low-density amorphous structure of InGaZnO4 at 5.24 grams per cubic centimetre, 24 In atoms, no defects, quench #2 | HSE06 on r²SCAN geometries (remark: such values missed their lab check, which had only other elements; a learned potential made the glass) | mean size of the quadrupole coupling C_Q of ¹¹⁵In (over all): 221 MHz | mean size of the quadrupole coupling C_Q of ¹¹⁵In (over the 3 bonded to 4 O): 327 MHz | mean size of the quadrupole coupling C_Q of ¹¹⁵In (over the 13 bonded to 5 O): 234 MHz | mean size of the quadrupole coupling C_Q of ¹¹⁵In (over the 7 bonded to 6 O): 154 MHz
amorphous mixed oxide of indium, gallium and zinc in the atomic proportions 3:1:2, no defects introduced | HSE06 on r²SCAN geometries (remark: such values missed their lab check, which had only other elements; a learned potential made the glass) | mean size of the quadrupole coupling C_Q of ¹¹⁵In (mean over 7 quenched samples): 218 MHz | mean size of the quadrupole coupling C_Q of ¹¹⁵In (lowest of 7 quenched samples): 204 MHz | mean size of the quadrupole coupling C_Q of ¹¹⁵In (highest of 7 quenched samples): 232 MHz | scatter (1σ) of the mean size of the quadrupole coupling C_Q of ¹¹⁵In (over 7 quenched samples): 12 MHz
amorphous mixed oxide of indium, gallium and zinc in the atomic proportions 2:2:1, 28 In atoms, no defects, quench #8 | HSE06 on r²SCAN geometries (remark: such values missed their lab check, which had only other elements; a learned potential made the glass) | mean size of the quadrupole coupling C_Q of ¹¹⁵In (over all): 213 MHz | mean size of the quadrupole coupling C_Q of ¹¹⁵In (over the 10 bonded to 5 O): 210 MHz | mean size of the quadrupole coupling C_Q of ¹¹⁵In (over the 17 bonded to 6 O): 205 MHz